Simulation summary

HfWNi4, (100) film, about 8 Å thick ({001} on the underlying tetragonal axes), with Pt for the outermost Ni | DFT-PBEsol | calculated band gap: 0.00 eV
TaS2 (R-3m) | MS2 | calculated band gap: 0.00 eV
zinc-blende InBi | DFT-PBE (remark: doubtful) | density of states within about 0.2 eV of the Fermi level: 0.118 states/eV per atom
trigonal ordered Si0.5Ge0.375Sn0.125 (P3m1, No. 156), Sn-site In (InSn), 1-in-4 replacement | DFT-PBEsol | density of states within about 0.4 eV of the Fermi level: 0.096 states/eV per atom
trigonal ordered Sn0.5Ge0.25Si0.25 (P3m1, No. 156), neutral Ge-on-Si antisite defect (GeSi) (next to 1 Ge and 3 Sn), 32-atom cell, chemical potentials of the pure elements | PET-OMat-S (machine-learned potential) | defect formation energy: -0.20 eV
Ga3NPAs (P3m1), Se substituting for As, 1 in 4 | DFT-PBEsol | substitution energy: -0.44 eV
trigonal Cu6BrF2I3 (P31m, No. 157) | DFT-PBE (remark: doubtful: it includes the strain energy of another functional's geometry) | energy of formation: -0.35 eV/atom
trigonal GaAlPSb (P3m1, No. 156) | DFT-PBE | lowest optical phonon at the zone centre (negative if imaginary): 53.25 cm⁻¹
HfTiC (R3m), (11-20) surface, 4.8 Å film | PET-OMAD-S (machine-learned potential) | surface energy: 2.70 J/m2
tetragonal ZrMo2 (I4_1/amd, No. 141), neutral vacant Mo site (VMo), -0.8% biaxial strain in the (001) plane, 24-atom supercell | DFT-r2SCAN | density of states within about 0.4 eV of the Fermi level: 0.791 states/eV per atom
rhombohedral KLiNb2O6 (R3, No. 146) | DFT-PBEsol | volume: 12.4 Å³/atom
monoclinic ordered MoSe0.75S1.25 (Cm, No. 8), Mo-site Sc (ScMo) (site 2 of 4), doped with 12.5% scandium | PBE+D3(BJ) | lattice constant a: 25.04 Å | lattice constant b: 3.242 Å | lattice constant c: 5.611 Å | mean distance from the doped site to its 6 nearest neighbours: 2.528 Å | change in volume per atom: 1.941 %
trigonal TaSi3C4 (P3m1, No. 156), neutral vacant Ta site (VTa), 32-atom cell, chemical potentials of the pure elements | DFT-PBE (remark: doubtful: it includes the strain energy of another functional's geometry) | defect formation energy: 2.91 eV
triclinic In7GaAsSb7 (P1, No. 1), neutral Ga-on-In antisite defect (GaIn) (site 3 of 7), 32-atom supercell | DFT-r2SCAN | calculated gap between filled and empty levels: 0.017 eV
cubic Na4Br3F (Pm-3m, No. 221) | PET-MAD-S 1.6 (machine-learned potential) (remark: doubtful: the cell and its end members may not have kept one structure) | energy of mixing from NaF and NaBr in the Fm-3m structure: 138.5 meV/atom
monoclinic ordered Hf0.5Zr0.5S2 (P2/m, No. 10), two-dimensional (2D) nanosheet, 1 layer thick | DFT (LDA) | electron affinity: 5.55 eV